First-principles data

Mn3Co2, thin film exposing the (001) face, approximately 9 Å in thickness, {11-21}-oriented with respect to the parent hexagonal axes
functional: BEEF-vdW
remark: doubtful
electronic DOS in a window of about ±0.2 eV centered on the Fermi energy: 1.320 states/eV per atom
spin polarization P close to the Fermi level: -7.64 %
maximum site-projected spin moment: 3.352 μ_B

In3Ga2Te5(001) surface [I4/mmm], film thickness 15.0 Å
functional: HSE12
electronic DOS in a window of about ±0.2 eV centered on the Fermi energy: 0.362 states/eV per atom